Q: What does r²SCAN give for an H atom (neighbours Zn at 1.64 Å (which has 3 O), In at 2.05 Å (4 O); nearest O at 2.51 and 2.68 Å) at interstitial H (charge -1; as H on metal; nearest metals Zn at 1.6 Å, In at 2.0 Å, Zn at 2.8 Å, Zn at 3.5 Å and Zn at 3.6 Å) in amorphous mixed oxide of indium, gallium and zinc in the atomic proportions 2:1:2 (remark: such values missed their lab check, which had only other elements; a learned potential made the glass; usually not the lowest form at this charge)?
A: The quadrupole coupling C_Q of ²H is 0.044 MHz and the field-gradient asymmetry η is 0.69.

Q: What does r²SCAN give for an H atom (neighbours Zn at 1.59 Å (which has 4 O), In at 2.15 Å (4 O); nearest O at 2.61 and 2.62 Å) at interstitial H (charge -1; as H on metal; nearest metals Zn at 1.6 Å, In at 2.1 Å, Zn at 2.8 Å, In at 3.0 Å and Ga at 3.3 Å) in glassy InGaZnO₄ (remark: such values missed their lab check, which had only other elements; a learned potential made the glass; usually not the lowest form at this charge)?
A: The quadrupole coupling C_Q of ²H is 0.066 MHz and the field-gradient asymmetry η is 0.17.

Q: What does LAK on r2SCAN geometries give for an H atom (neighbours Ga at 1.54 Å (which has 3 O), In at 1.94 Å (5 O); nearest O at 2.50 and 2.62 Å; H at 2.02 Å) at an O vacancy holding two H (charge 0; as two H on metals; the missing O was bonded to 1 In and 2 Ga; nearest metals Ga at 1.9 Å, Ga at 2.0 Å, In at 2.3 Å, In at 3.2 Å and Ga at 3.2 Å) in amorphous In-Ga mixed oxide with a molar In-to-Ga ratio of 3:1 (remark: such values missed their lab check, which had only other elements; a learned potential made the glass)?
A: The quadrupole coupling C_Q of ²H is 0.110 MHz and the field-gradient asymmetry η is 0.07.

Task: estimate the r²SCAN result for an H atom (of a hydroxyl; nearest O at 0.972 and 2.37 Å; its O has In at 2.32 Å (which has 6 O), In at 2.34 Å (6 O), In at 2.36 Å (6 O)) at interstitial H (charge +1; as a hydroxyl; nearest metals In at 2.6 Å, In at 2.6 Å, In at 2.7 Å, In at 3.1 Å and In at 3.3 Å) in amorphous mixed oxide of indium, gallium and zinc in the atomic proportions 3:1:2 (remark: such values missed their lab check, which had only other elements; a learned potential made the glass).
Answer: quadrupole coupling C_Q of ²H 0.289 MHz and field-gradient asymmetry η 0.03

Task: estimate the LAK on r2SCAN geometries result for an H atom (of a hydroxyl; nearest O at 0.970 and 2.22 Å; its O has Zn at 1.97 Å (which has 4 O), In at 2.15 Å (5 O)) at interstitial H (charge +1; as a hydroxyl; nearest metals Zn at 2.5 Å, In at 2.5 Å, Zn at 2.8 Å, In at 2.8 Å and Zn at 2.8 Å) in amorphous In-Ga-Zn oxide (In:Ga:Zn = 1:3:6) (remark: such values missed their lab check, which had only other elements; a learned potential made the glass).
Answer: quadrupole coupling C_Q of ²H 0.283 MHz and field-gradient asymmetry η 0.08

Q: What does r²SCAN give for an H atom (neighbours In at 1.85 Å (which has 5 O), In at 2.13 Å (5 O); nearest O at 2.71 and 2.74 Å) at an O vacancy holding one H (charge +1; as H on metal; the missing O was bonded to 3 In; nearest metals In at 2.1 Å, In at 2.3 Å, In at 2.6 Å, In at 2.9 Å and In at 3.3 Å) in amorphous mixed oxide of indium, gallium and zinc in the atomic proportions 5:1:6 (remark: such values missed their lab check, which had only other elements; a learned potential made the glass)?
A: The quadrupole coupling C_Q of ²H is 0.052 MHz and the field-gradient asymmetry η is 0.10.

Task: estimate the HSE06 on r2SCAN geometries result for an H atom (neighbours Ga at 1.53 Å (which has 4 O); nearest O at 2.53 and 2.62 Å; H at 2.09 Å) at an O vacancy holding two H (charge 0; as two H on metals; the missing O was bonded to 3 Ga; nearest metals Ga at 2.0 Å, Ga at 2.0 Å, Ga at 2.5 Å, Ga at 3.2 Å and Ga at 3.6 Å) in amorphous In-Ga mixed oxide with a molar In-to-Ga ratio of 1:5 (remark: such values missed their lab check, which had only other elements; a learned potential made the glass).
Answer: quadrupole coupling C_Q of ²H 0.088 MHz and field-gradient asymmetry η 0.09

Q: What does HSE06 on r2SCAN geometries give for an H atom (of a hydroxyl; nearest O at 0.978 and 2.14 Å; its O has Zn at 2.02 Å (which has 3 O), Zn at 2.06 Å (5 O), In at 2.29 Å (5 O)) at interstitial H (charge -1; as a hydroxyl; nearest metals Zn at 2.3 Å, Zn at 2.3 Å, Zn at 2.5 Å, In at 2.7 Å and In at 3.1 Å) in amorphous In-Ga-Zn oxide (In:Ga:Zn = 4:2:3) (remark: such values missed their lab check, which had only other elements; a learned potential made the glass; it may ionize in a larger cell; metals trap two of the electrons, and in HSE06 such forms are almost never as stable as charge +1)?
A: The quadrupole coupling C_Q of ²H is 0.260 MHz and the field-gradient asymmetry η is 0.01.